Simulation summary

Compound & Symmetry & System & Method & Largest atomic spin magnetic moment [μ_B] \\
\hline
Zr₂Mn₆B & Fm3̄m, cubic & parallel magnetic moments & AM05 & 1.801 \\